Calculated properties

trigonal CaMgS₂O₈ (P3̄m1) / MACE-MPA-0 (machine-learned potential) / volume: 12.9 Å³/atom